Sn$_{2}$SbSF$_{5}$ in Pm was studied in r²SCAN with independent particles and HSE06's gap, where its ε$_{∞}$ (IPA) equals 3.98, its reciprocal dispersive power equals 11.3, its spread of the absorption onset energy E$_{onset}$ between polarisations equals 0.67 eV, its photovoltaic efficiency limit for an absorber thickness of 500 nm equals 6.1 % and its absorption coefficient at 589 nm equals 0.00 per μm.
HfTi$_{2}$S$_{6}$ in C2/m was studied in an independent-particle absorption spectrum (r²SCAN+D4, shifted to HSE06's gap), where its ε$_{∞}$ (IPA) equals 10.99, its spread of the absorption onset energy E$_{onset}$ between polarisations equals 0.25 eV, its absorption coefficient at 1550 nm equals 0.00 per μm and its computed energy of the absorption threshold above the fundamental gap equals 0.31 eV.